Computed values

| Compound | System | Functional | Remark | Nearest-neighbour distance dNN of In (neighbour: O), charge +3 [Å] | Indium displacement from the lattice site in the +3 charge state [Å] | Nearest-neighbour distance dNN of In (neighbour: O), charge +2 [Å] | Indium displacement from the lattice site in the +2 charge state [Å] | Nearest-neighbour distance dNN of In (neighbour: O), charge -1 [Å] | Indium displacement from the lattice site in the -1 charge state [Å] |
|---|---|---|---|---|---|---|---|---|---|
| zircon (ZrSiO4) | indium-on-silicon substitution | hybrid DFT (HSE06) | this charge state isn't settled | 1.96 | 1.71 | 1.92 | 1.43 | 1.94 | 0.01 |